Simulation summary

- orthorhombic ytterbium aluminum selenide YbAl2Se4 [Cccm, No. 66]: r2SCAN+rVV10 formation energy -1.36 eV atom⁻¹
- orthorhombic zinc beryllium oxide ZnBe2O3 [Cmc21, No. 36]: HSEsol formation energy -2.48 eV atom⁻¹
- cubic calcium zinc selenide CaZn4Se5 [P213, No. 198]: r2SCAN+rVV10 formation energy -1.04 eV atom⁻¹
- hexagonal Mn3Sn [P63/mmc]: r²SCAN formation energy -0.04 eV atom⁻¹
- monoclinic Ag7As8CdCuO32Sr7 [Cm, No. 8]: HSE formation energy -1.63 eV atom⁻¹
- tetragonal cesium actinium oxide CsAcO2 [P4/nmm, No. 129]: r2SCAN+rVV10 formation energy -2.66 eV atom⁻¹
- Li5Ag3Be4F16·4H2O [P1]: r²SCAN formation energy -2.32 eV atom⁻¹
- monoclinic rubidium zirconium iodide Rb3Zr2I7 [C2/c, No. 15]: GGA-PBEsol formation energy -1.18 eV atom⁻¹
- cubic nickel cadmium silicide Ni2Cd3Si [Fd-3m, No. 227]: r²SCAN formation energy -0.18 eV atom⁻¹
- Y3Cu3Sb4 [I-43d]: r²SCAN formation energy -0.83 eV atom⁻¹
- monoclinic chromium carbide Cr4C3 [C2/m, No. 12]: GGA-PBEsol formation energy -0.07 eV atom⁻¹
- KGd2Ru8Si4As4 [P4/mmm]: r²SCAN formation energy -0.67 eV atom⁻¹
- rhombohedral Ni15O56PoY16 [R-3m, No. 166]: r2SCAN+U formation energy -2.23 eV atom⁻¹
- monoclinic CoNi3Pt2 intermetallic [C2/m, No. 12]: r²SCAN formation energy -0.02 eV atom⁻¹
- triclinic Be7H4Te5 [P1, No. 1]: r2SCAN+rVV10 formation energy -0.32 eV atom⁻¹
- orthorhombic lithium iron titanium oxide Li2FeTiO4 [Imma, No. 74]: r2SCAN+U formation energy -2.46 eV atom⁻¹